Computed values

According to DFT-r2SCAN, a vanadium-on-silicon substitution in hexagonal tungsten silicide (space group P6_222) (site fraction 1/18) has an energy of substitution of 0.76 eV.

According to OFR2, Pb substituting for Sn in Au5Sn (space group R32) (1 in 4) (remark: doubtful: it includes the strain energy of another functional's geometry) has an energy of substitution of 0.32 eV.

According to DFT-HSE06, the N_S defect (site 5 of 5) in ordered CdS0.625Te0.375 (space group Cm) (site fraction 1/10) (remark: doubtful: it includes the strain energy of another functional's geometry) has an energy of substitution of 4.22 eV.

At the DFT-PBEsol level, the Ag_Pd defect (13-fold site) in Pd2Bi (space group P-62m) (site fraction 1/18) shows an energy of substitution of 0.56 eV.

At the SevenNet-0 (machine-learned potential) level, the Sn_Ge defect in Ti2MoGe2Si4 (space group C222) (site fraction 1/8) shows an energy of substitution of 1.05 eV.

At the DFT (LDA) level, Te substituting for Se (site 2 of 4) in Li2ZnSnSe4 (space group Pc) (1 in 16) (remark: doubtful: it includes the strain energy of another functional's geometry) shows an energy of substitution of 0.68 eV.

According to DFT-r2SCAN, Bi substituting for Sn in stannite Cu2CdSnSe4 (space group I-42m) (1 in 4) has an energy of substitution of 1.03 eV.

According to PET-OMat-S (machine-learned potential), Mn substituting for Cr (site 1 of 3) in Cr3HfTi2N6 (space group P3m1) (1 in 12) has an energy of substitution of 0.47 eV.

According to r2SCAN+D3(BJ), the N_S defect in ZrSn2S6 (space group P-31m) (site fraction 1/18) has an energy of substitution of 2.74 eV.

According to DFT-r2SCAN, the W_Ta defect in tantalum monoarsenide (TaAs) (space group I4_1md) (site fraction 1/18) has an energy of substitution of 1.48 eV.

At the DFT-HSE06 level, the Bi_Hf defect (site 2 of 3) in ordered Hf0.75Ti0.25S2 (space group P2) (site fraction 1/6) (remark: doubtful: it includes the strain energy of another functional's geometry) shows an energy of substitution of 5.31 eV.

At the SevenNet-0 (machine-learned potential) level, the Al_Zn defect in SrAu2ZnSn (space group I-4m2) (site fraction 1/5) shows an energy of substitution of -0.03 eV.